| compound | symmetry | case | theory | remark | surface energy γ [J/m^2] |
|---|---|---|---|---|---|
| Al₂GeSiO₇ | Cm | (010) surface plane, 3.9-Å-thick slab | rigid-ion Morse (force field) | - | 2.70 |
| TaGe2 | P6222 | (0001) surface, 6.7 Å film | rVV10 | doubtful: it includes the strain energy of another functional's geometry | 1.73 |